crystal & symmetry & system & method & density of states within about 0.4 eV of the Fermi energy [states/eV per atom] \\
\hline
AlB$_3$P$_2$Sb$_2$ & Cmm2 & V$_{P}^{0}$, 32-atom cell & DFT (r2SCAN) & 0.132 \\